Computed values

With r2SCAN shifted to the HSE06 gap, we obtain for ditellurium pentoxide (space group P2₁, no. 4) a refractive index at 589 nm (at 32° from a) of 2.01, a refractive index at 589 nm (along b) of 2.11 and a refractive index at 589 nm (at 18° from c) of 2.22. Calculations on calcium acetylide (space group C2/m, no. 12) with r2SCAN shifted to the HSE06 gap yield a refractive index at 589 nm (at 28° from a) of 1.86, a refractive index at 589 nm (at 28° from b) of 1.86 and a refractive index at 589 nm (nearly perpendicular to the ab plane) of 2.22. Calculations on Tl₃Ce₂YS₆ (space group C2/m, no. 12) with r2SCAN+rVV10 shifted to the HSE06 gap yield a refractive index at 589 nm (along a) of 2.44, a refractive index at 589 nm (along b) of 2.44 and a refractive index at 589 nm (perpendicular to the ab plane) of 2.46. Calculations on Na3CeNp2Se6 (space group C2/m) with r2SCAN+rVV10 shifted to the HSE06 gap yield a refractive index at 589 nm (nearly perpendicular to the ab plane) of 2.39, a refractive index at 589 nm (at 4° from a) of 2.84 and a refractive index at 589 nm (along b) of 3.26. Calculations on zinc diarsenide (space group P4₃2₁2, no. 96) with r2SCAN shifted to the HSE06 gap yield a refractive index at 589 nm (across c) of 4.03 and a refractive index at 589 nm (along c) of 3.75. With r2SCAN+rVV10 shifted to the HSE06 gap, we obtain for Ba₃InSb₃ (space group Pnma, no. 62) a refractive index at 589 nm (along a) of 3.97, a refractive index at 589 nm (along b) of 3.77 and a refractive index at 589 nm (along c) of 3.97. With r2SCAN+rVV10 shifted to the HSE06 gap, we obtain for Ca₅As₈ (space group C2/m, no. 12) a refractive index at 589 nm (at 29° from a) of 4.19, a refractive index at 589 nm (along b) of 4.31 and a refractive index at 589 nm (at 11° from c) of 4.78. Calculations on CrV₂O₆ (space group Pc, no. 7) with r2SCAN+U shifted to the HSE06 gap yield a refractive index at 589 nm (along b) of 3.24, a refractive index at 589 nm (at 28° from c) of 3.43 and a refractive index at 589 nm (at 55° from a) of 4.08. Calculations on EuFeP₂O₇ (space group P1̄, no. 2) with r2SCAN+U shifted to the HSE06 gap yield a refractive index at 589 nm (at 31° from b) of 1.83, a refractive index at 589 nm (at 29° from a) of 1.87 and a refractive index at 589 nm (at 26° from c) of 2.23. Calculations on BaSmCl₅ (space group C2/c, no. 15) with r2SCAN+rVV10 shifted to the HSE06 gap yield a refractive index at 589 nm (at 43° from c) of 1.87, a refractive index at 589 nm (at 46° from a) of 1.90 and a refractive index at 589 nm (along b) of 1.90. With r2SCAN+rVV10 shifted to the HSE06 gap, we obtain for Bi2TeS2 (space group R-3m) a refractive index at 589 nm (across c) of 6.67 and a refractive index at 589 nm (along c) of 5.40. Calculations on Ag₂Ga₂TeSe₃ (space group C2, no. 5) with r2SCAN+rVV10 shifted to the HSE06 gap yield a refractive index at 589 nm (nearly perpendicular to the bc plane) of 3.05, a refractive index at 589 nm (along b) of 3.13 and a refractive index at 589 nm (at 3° from c) of 3.17. Calculations on GeH₃SCl₃ (space group Cm, no. 8) with r2SCAN+rVV10 shifted to the HSE06 gap yield a refractive index at 589 nm (at 16° from a) of 2.10, a refractive index at 589 nm (at 14° from c) of 2.14 and a refractive index at 589 nm (along b) of 2.17. Calculations on NaLiCe₂Br₈ (space group P2/m, no. 10) with r2SCAN+U shifted to the HSE06 gap yield a refractive index at 589 nm (at 39° from a) of 1.70, a refractive index at 589 nm (along b) of 1.74 and a refractive index at 589 nm (at 42° from c) of 1.77. With r2SCAN+rVV10 shifted to the HSE06 gap, we obtain for SrSn₂O₃ (space group Pcca, no. 54) a refractive index at 589 nm (along a) of 2.21, a refractive index at 589 nm (along b) of 2.01 and a refractive index at 589 nm (along c) of 2.13. Calculations on Ba₃SmRhO₆ (space group R3̄c, no. 167) with r2SCAN shifted to the HSE06 gap yield a refractive index at 589 nm (across c) of 2.13 and a refractive index at 589 nm (along c) of 2.25.